r2SCAN+rVV10 gives SeSi3Ti2 (No. 63) a magnetic moment per atom of 0.00 μ_B/atom.
r2SCAN predicts that the strontium nickel tantalum oxide Sr2NiTaO6 (No. 87) has a formation energy per atom of -2.75 eV/atom.
r2SCAN+rVV10 predicts that Cd6GdHg4LiSe6Te6 (No. 1) (remark: the magnetic order is undecided) has a maximum atomic magnetic moment μ_max of 7.02 Bohr magnetons, a μ0M of 0.11 T and a magnetic energy difference ΔE = E_other − EFM (lowest-energy other order) of -1 meV per magnetic atom.
r2SCAN gives a (11-22) slab of Th-Ni compound ThNi2 (No. 191) (spin-unpolarized) a vacuum work function of 3.33 eV.
r2SCAN predicts that the titanium nickel copper hydride TiNi15Cu14H16 (No. 1) has an incompressibility of 184 GPa.
r2SCAN predicts that a (131) slab of nickel palladium boride Ni3PdB2 (No. 42) (slab: large) has a r2SCAN-calculated adsorption energy E_ads for H2O of -0.57 eV, a r2SCAN-calculated adsorption energy E_ads for NH3 of -1.03 eV and a ΔEad(H2O) − ΔEad(NH3) from DFT with r²SCAN of 0.45 eV.
r2SCAN predicts that N17O4Zr18 (No. 12) has a theoretical density of 6.79 g/cc, an E_compound − E_competing phases of 74 meV per atom, an atomisation energy per atom of 7.14 eV/atom and a density of states at the Fermi level of 0.29 per eV per atom.
r2SCAN gives CaNaO4P (No. 62) a theoretical density of 2.98 g/cc, an E_compound − E_competing phases of 17 meV per atom and an atomisation energy per atom of 5.41 eV/atom. In the lab, CaNaO4P (buchwaldite, Pmn21) shows a density of 3.21 g/cm³ (calculated from X-ray cell).
a fit to the RPA's screening (on r2SCAN's bands) gives the tungsten molybdenum telluride WMo2Te6 (No. 63) a reciprocal screening length of 1.30 Å⁻¹.
r2SCAN+rVV10, against HSE06's band edges gives Li on Be's site in Be2SiS4 (I-4) an acceptor transition level of the dopant relative to the valence-band maximum of 0.67 eV and a distance of the deepest charge transition level from the closer band edge of 0.67 eV.
r2SCAN gives Os4ZnAl6Si (P1) a calculated Eg (direct) of 0.60 eV.
r2SCAN gives a (01-12) slab of copper manganese nitride Cu2MnN2 (No. 166) a surface energy of 0.98 J/m2.
r2SCAN predicts that Ti3WO6(PO4)2 (P1) has a self-trapping energy of the electron polaron of 0.34 eV and an energy of the self-trapped electron level below the conduction band edge of 1.12 eV.
r2SCAN+rVV10 gives Cs3N4O4Sc6 (No. 11) a theoretical density of 3.04 g/cc, an E_compound − E_competing phases of 35 meV per atom, an atomisation energy per atom of 5.85 eV/atom and a density of states at the Fermi level of 0.17 per eV per atom.
r2SCAN gives Cs5F4 (P-3m1) a theoretical density of 4.09 g/cc, an E_compound − E_competing phases of 67 meV per atom, an atomisation energy per atom of 3.24 eV/atom and a density of states at the Fermi level of 0.15 per eV per atom.
DD-r2SCANH with spin-orbit coupling predicts that Al2Na2SSe5Si2Te2 (No. 1) has a DD-r²SCANH direct–fundamental gap difference Eg,dir − Eg of 0.00 eV.